First-principles data

HSE06 on r2SCAN geometries run on a-InGaZnO₄ (low density, 4.75 g/cc), Ga atom (bonded to 4 O; 3.39 Å from the defect) at an O vacancy (charge +2; the missing O was bonded to 1 In and 2 Zn; nearest metals In at 2.3 Å, Zn at 2.5 Å, Zn at 2.8 Å, Ga at 3.2 Å and Ga at 3.4 Å) (remark: such values missed their lab check; a learned potential made the glass) finished: C_Q(⁷¹Ga) = 25.9 MHz